Calculated properties

(100)-oriented NaAs surface [P212121], 8.9 Å film; DFT (PBEsol); calculated electronic band gap 0.00 eV
(010)-oriented NbW2Mo surface [Cmm2], 4.5 Å film; DFT (PBEsol); calculated electronic band gap 0.00 eV